{"compound": "WTiRu2C4", "space_group": "Pmm2", "method": "SevenNet-0 (machine-learned potential)", "wavenumber of the lowest-lying optical phonon at the Brillouin zone centre (negative if imaginary) [cm⁻¹]": -64.72}
{"compound": "ScLiO2", "space_group": "R-3m", "method": "PBEsol+U", "wavenumber of the lowest-lying optical phonon at the Brillouin zone centre (negative if imaginary) [cm⁻¹]": -137.7}
{"compound": "orthorhombic RhNiMg4", "space_group": "Cmmm, #65", "method": "PET-OMat-S (machine-learned potential)", "wavenumber of the lowest-lying optical phonon at the Brillouin zone centre (negative if imaginary) [cm⁻¹]": 119.3}
{"compound": "cubic FeMnV2", "space_group": "Fm-3m, #225", "method": "r2SCAN", "remark": "doubtful", "wavenumber of the lowest-lying optical phonon at the Brillouin zone centre (negative if imaginary) [cm⁻¹]": 199.7}
{"compound": "tetragonal Ni2BaP2", "space_group": "I4/mmm, #139", "system": "pressure: 4.5 GPa", "method": "r2SCAN", "wavenumber of the lowest-lying optical phonon at the Brillouin zone centre (negative if imaginary) [cm⁻¹]": 109.7}
{"compound": "rhombohedral SnPb4Se3Te2", "space_group": "R3m, #160", "method": "PBEsol", "wavenumber of the lowest-lying optical phonon at the Brillouin zone centre (negative if imaginary) [cm⁻¹]": 27.67}
{"compound": "tetragonal CoRh2Sb", "space_group": "I4/mmm, #139", "method": "r2SCAN", "wavenumber of the lowest-lying optical phonon at the Brillouin zone centre (negative if imaginary) [cm⁻¹]": 98.82}
{"compound": "trigonal IrCuK2H6", "space_group": "P-3m1, #164", "system": "under biaxial strain of +1% in the (0001) plane", "method": "vdW-DF-cx", "wavenumber of the lowest-lying optical phonon at the Brillouin zone centre (negative if imaginary) [cm⁻¹]": -35.34}
{"compound": "monoclinic TaLu2LiO6", "space_group": "P2_1/c, #14", "system": "lattice parameters set to LiLa2TaO6 values", "method": "PBEsol", "wavenumber of the lowest-lying optical phonon at the Brillouin zone centre (negative if imaginary) [cm⁻¹]": -61.44, "average electronic part of the relative permittivity": 4.412, "mean long-wavelength refractive index": 2.101}
{"compound": "black phosphorus (P)", "system": "-1.5% [100] uniaxial strain", "method": "r²SCAN+D3(BJ)", "wavenumber of the lowest-lying optical phonon at the Brillouin zone centre (negative if imaginary) [cm⁻¹]": 135.8}
{"compound": "V2Ru3Zn", "space_group": "P4/mmm", "system": "-0.8% uniaxial strain along [001]", "method": "PET-OMAD-S (machine-learned potential)", "wavenumber of the lowest-lying optical phonon at the Brillouin zone centre (negative if imaginary) [cm⁻¹]": 115.2}
{"compound": "rhombohedral Al4BAs5", "space_group": "R3m, #160", "method": "PBEsol", "wavenumber of the lowest-lying optical phonon at the Brillouin zone centre (negative if imaginary) [cm⁻¹]": 49.35}
{"compound": "NiAs-type scandium monotelluride", "system": "+2% (11-20) biaxial strain, out-of-plane dimension fixed", "method": "MACE-MPA-0 (machine-learned potential)", "wavenumber of the lowest-lying optical phonon at the Brillouin zone centre (negative if imaginary) [cm⁻¹]": 100.1}
{"compound": "orthorhombic Sn2HfGeO8", "space_group": "Cmm2, #35", "method": "r2SCAN", "wavenumber of the lowest-lying optical phonon at the Brillouin zone centre (negative if imaginary) [cm⁻¹]": 98.66, "isotropic average of the lattice thermal conductivity tensor at 300 K [W/(m K)]": 21.41, "direction-averaged lattice contribution to the thermal conductivity at 300 K with every element isotopically pure [W/(m K)]": 21.88}
{"compound": "trigonal ordered Cd0.625Hg0.375S", "space_group": "P3m1, #156", "system": "-3% (0001) biaxial strain, out-of-plane dimension fixed", "method": "PBEsol", "wavenumber of the lowest-lying optical phonon at the Brillouin zone centre (negative if imaginary) [cm⁻¹]": 13.75}
{"compound": "tetragonal SrGeN2", "space_group": "I-42d, #122", "method": "HSE06", "wavenumber of the lowest-lying optical phonon at the Brillouin zone centre (negative if imaginary) [cm⁻¹]": 121.8}
{"compound": "tetragonal Al6PdCa", "space_group": "P4/mmm, #123", "method": "r2SCAN", "wavenumber of the lowest-lying optical phonon at the Brillouin zone centre (negative if imaginary) [cm⁻¹]": 106.2}
{"compound": "monoclinic Pd2Mn", "space_group": "C2/m, #12", "method": "SevenNet-0 (machine-learned potential)", "remark": "not the ground state", "wavenumber of the lowest-lying optical phonon at the Brillouin zone centre (negative if imaginary) [cm⁻¹]": 66.30}
{"compound": "ilmenite lithium niobate", "system": "under biaxial strain of +2% in the (11-20) plane", "method": "r2SCAN", "wavenumber of the lowest-lying optical phonon at the Brillouin zone centre (negative if imaginary) [cm⁻¹]": 133.9}
{"compound": "tetragonal AuCoSr2N", "space_group": "P4/mmm, #123", "method": "PBEsol", "wavenumber of the lowest-lying optical phonon at the Brillouin zone centre (negative if imaginary) [cm⁻¹]": 43.51}
{"compound": "tetragonal Sn4AuCo", "space_group": "P4/mmm, #123", "method": "HSE06", "wavenumber of the lowest-lying optical phonon at the Brillouin zone centre (negative if imaginary) [cm⁻¹]": 62.53}
{"compound": "rhombohedral AuLaO2", "space_group": "R-3m, #166", "method": "PBEsol+D3(BJ)", "wavenumber of the lowest-lying optical phonon at the Brillouin zone centre (negative if imaginary) [cm⁻¹]": 81.83}
{"compound": "hexagonal Ba3B2Hf3O12", "space_group": "P-62m, #189", "method": "r2SCAN", "wavenumber of the lowest-lying optical phonon at the Brillouin zone centre (negative if imaginary) [cm⁻¹]": 59.69, "average electronic part of the relative permittivity": 3.648, "mean long-wavelength refractive index": 1.910, "extraordinary minus ordinary refractive index": 0.042}
{"compound": "rhombohedral TaLaSr2O6", "space_group": "R-3, #148", "system": "lattice parameters set to Ca2LaTaO6 values", "method": "HSE06", "wavenumber of the lowest-lying optical phonon at the Brillouin zone centre (negative if imaginary) [cm⁻¹]": 11.38}
{"compound": "tetragonal Na2TeCl4I2", "space_group": "I4/m, #87", "method": "SevenNet-0+D3(BJ) (machine-learned potential)", "wavenumber of the lowest-lying optical phonon at the Brillouin zone centre (negative if imaginary) [cm⁻¹]": -46.97}
{"compound": "cubic AlCdIrTi", "space_group": "F-43m, #216", "method": "PET-OMat-S (machine-learned potential)", "wavenumber of the lowest-lying optical phonon at the Brillouin zone centre (negative if imaginary) [cm⁻¹]": 92.29, "isotropic average of the lattice thermal conductivity tensor at 300 K [W/(m K)]": 2.249, "direction-averaged lattice contribution to the thermal conductivity at 300 K with every element isotopically pure [W/(m K)]": 2.268}
{"compound": "Ca2NiPd", "space_group": "Fm-3m", "system": "on the lattice of Ca2PtPd", "method": "HSEsol", "remark": "doubtful: the cells may be in different spin or electronic states, so their differences needn't come from the stated change", "wavenumber of the lowest-lying optical phonon at the Brillouin zone centre (negative if imaginary) [cm⁻¹]": 75.30}
{"compound": "tetragonal ordered Mg0.5Cd0.5S", "space_group": "P4/mmm, #123", "method": "rev-vdW-DF2", "wavenumber of the lowest-lying optical phonon at the Brillouin zone centre (negative if imaginary) [cm⁻¹]": 78.98}
{"compound": "2H-tungsten ditelluride", "space_group": "P6_3/mmc, #194", "system": "ε = +1.6% along [0001], all other strain components zero", "method": "r²SCAN+rVV10", "wavenumber of the lowest-lying optical phonon at the Brillouin zone centre (negative if imaginary) [cm⁻¹]": 19.16}
{"compound": "orthorhombic copper stannate (CuSnO3)", "space_group": "Pnma, #62", "method": "r2SCAN", "wavenumber of the lowest-lying optical phonon at the Brillouin zone centre (negative if imaginary) [cm⁻¹]": -152.3}
{"compound": "hexagonal aluminum antimonide (AlSb)", "space_group": "P6_3/mmc, #194", "system": "under biaxial strain of +2% in the (0001) plane", "method": "HSE06", "wavenumber of the lowest-lying optical phonon at the Brillouin zone centre (negative if imaginary) [cm⁻¹]": 110.3}
{"compound": "trigonal Pt4HfSe9Te", "space_group": "P3m1, #156", "system": "under biaxial strain of +0.8% in the (0001) plane", "method": "r²SCAN+D3(BJ)", "wavenumber of the lowest-lying optical phonon at the Brillouin zone centre (negative if imaginary) [cm⁻¹]": 17.18}